Calculated properties

| Compound | Theory | Remark | Eb for penetration through the sheet, from the most stable site [eV] |
|---|---|---|---|
| Ru/InSe monolayer with one upper-face Se monovacancy (one Ru atom, no substrate) | rev-vdW-DF2 on r2SCAN+rVV10 geometries | not checked against measurements; assumes that the spin changes freely; leaving the opening costs more | 4.28 |